Calculated properties

Fe5Co3Pt2(101) surface in No. 123, 10.8 Å slab by HSE06 -> electronic density of states near the Fermi level (within about 0.2 eV) 0.239 states/eV per atom, spin polarization P close to the Fermi level -12.08 %, largest atomic spin magnetic moment 3.567 μ_B
Rb2NaMnF6 in No. 139, Zn incorporated on the Mn sublattice, substituted fraction x = 1/4 by r2SCAN -> net spin magnetic moment per cell 11 μ_B, largest atomic spin magnetic moment 3.269 μ_B